{"compound": "Mo6Ta2Nb", "space_group": "P-31m, trigonal", "method": "LAK", "energy of formation [eV per atom]": -0.10}
{"compound": "YTeI", "space_group": "P4/nmm, tetragonal", "method": "PET-OMat-S+D3(BJ) (machine-learned potential)", "energy of formation [eV per atom]": -1.32}
{"compound": "Cu4AuLa", "space_group": "F-43m, cubic", "method": "HSE06", "energy of formation [eV per atom]": -0.29}
{"compound": "Sc3GeTe2", "space_group": "Immm", "method": "PET-OMAD-S (machine-learned potential)", "energy of formation [eV per atom]": -1.16}
{"compound": "HgNa2Te", "space_group": "Fm-3m, cubic", "method": "PBEsol", "energy of formation [eV per atom]": -0.63}
{"compound": "Cd2Pb3S5", "space_group": "R-3m, rhombohedral", "method": "PBEsol", "energy of formation [eV per atom]": -0.55}
{"compound": "TiGe3N4O2", "space_group": "P1", "method": "r²SCAN", "energy of formation [eV per atom]": -0.98}
{"compound": "Ag2SnTe3", "space_group": "Cmc21", "method": "PBEsol", "energy of formation [eV per atom]": -0.06}
{"compound": "PdY2Ge", "space_group": "Amm2, orthorhombic", "method": "r²SCAN", "energy of formation [eV per atom]": -0.99}
{"compound": "Al3InSb4", "space_group": "Cm, monoclinic", "method": "PET-OMat-S (machine-learned potential)", "energy of formation [eV per atom]": -0.13}
{"compound": "Sn2Au2LaBa", "space_group": "P-3m1, trigonal", "method": "r²SCAN", "energy of formation [eV per atom]": -0.87}
{"compound": "Ga2La2TeSe3", "space_group": "Pm, monoclinic", "method": "PET-OMat-S (machine-learned potential)", "energy of formation [eV per atom]": -1.33}
{"compound": "GaBiF6", "space_group": "R-3, rhombohedral", "method": "r²SCAN", "energy of formation [eV per atom]": -2.72}
{"compound": "Ga2Zn4Eu5Ca", "space_group": "I4/mmm, tetragonal", "method": "PET-OMat-S (machine-learned potential)", "energy of formation [eV per atom]": -0.35}
{"compound": "Tl2GeCl5Br", "space_group": "I4mm, tetragonal", "method": "HSE06", "energy of formation [eV per atom]": -0.97}
{"compound": "Zn4Mg3S7", "space_group": "R3m, rhombohedral", "method": "PET-OMat-S (machine-learned potential)", "energy of formation [eV per atom]": -1.07}
{"compound": "Sn4AgCo", "space_group": "P4/mmm, tetragonal", "method": "r²SCAN", "energy of formation [eV per atom]": 0.11}
{"compound": "GaPtRhMn", "space_group": "F-43m, cubic", "method": "r²SCAN", "energy of formation [eV per atom]": -0.70}
{"compound": "SnZn2SiO6", "space_group": "R3, rhombohedral", "method": "r²SCAN", "energy of formation [eV per atom]": -2.01}
{"compound": "CuPdSr2", "space_group": "R3m, rhombohedral", "method": "r²SCAN", "energy of formation [eV per atom]": -0.36}
{"compound": "Al2GaB2N5", "space_group": "Cm, monoclinic", "method": "HSE06", "energy of formation [eV per atom]": -0.95}
{"compound": "Cu2Mo", "space_group": "P6/mmm, hexagonal", "method": "LDA", "energy of formation [eV per atom]": 0.23}
{"compound": "CaPtFeSi2", "space_group": "I-4m2", "method": "LDA", "energy of formation [eV per atom]": -0.84}
{"compound": "Al3Ru2Ni", "space_group": "P-3m1, trigonal", "method": "PBEsol", "energy of formation [eV per atom]": -0.71}
{"compound": "Ti3Te2", "space_group": "I4/mmm, tetragonal", "method": "HSE06+D3(BJ)", "energy of formation [eV per atom]": -0.66}
{"compound": "AuNbTiHf", "space_group": "P4mm, tetragonal", "method": "SevenNet-l3i5 (machine-learned potential)", "remark": "doubtful: it relaxed to a cell whose proportions differ from the given one's by over 8%", "energy of formation [eV per atom]": -0.31}
{"compound": "HfIr2Si2", "space_group": "I4/mmm", "method": "r²SCAN", "energy of formation [eV per atom]": -0.90}
{"compound": "Zn2Ru6SiGe3", "space_group": "I4mm, tetragonal", "method": "MACE-MPA-0 (machine-learned potential)", "energy of formation [eV per atom]": -0.24}
{"compound": "NbLa2NaO6", "space_group": "R3, rhombohedral", "method": "MACE-MPA-0 (machine-learned potential)", "energy of formation [eV per atom]": -3.11}
{"compound": "PdSrBr6", "space_group": "R-3m, rhombohedral", "method": "PBEsol", "energy of formation [eV per atom]": -1.08}
{"compound": "Sb3Se2", "space_group": "I4/mmm, tetragonal", "method": "PET-MAD-S 1.6 (machine-learned potential)", "remark": "doubtful: it includes the strain energy of another functional's geometry", "energy of formation [eV per atom]": 0.23}
{"compound": "NiRu3Y2", "space_group": "R-3m, rhombohedral", "method": "HSE06", "remark": "doubtful: it includes the strain energy of another functional's geometry", "energy of formation [eV per atom]": -0.37}